DFT results

BiCdO2Cl in P21/m by r2SCAN meta-GGA => calculated smallest direct gap 3.43 eV
GaP in I-43d by HSE06 hybrid DFT => calculated smallest direct gap 1.98 eV, mass density 4.24 g/cc, energy relative to competing phases 254 meV per atom [measured: GaP (F-43m): smallest direct gap = 2.9 eV (extrapolated to 0 K, photoconductivity), density = 4.1 g/cm³]
Lu₂H₂TeSe in P3m1 by HSE06 hybrid DFT => calculated smallest direct gap 2.24 eV
BiKO₂ in I4/mcm by HSE06 hybrid DFT => calculated smallest direct gap 2.44 eV
TiLu₂O₅ in C2/m by HSE06 hybrid DFT => calculated smallest direct gap 4.52 eV
CsLi4F5 in C2/m by DFT (PBE) => calculated smallest direct gap 6.31 eV
TiMnO₄ in I4₁/a by r2SCAN meta-GGA => calculated smallest direct gap 1.34 eV
VO₅As in Cc by r2SCAN+U => calculated smallest direct gap 2.34 eV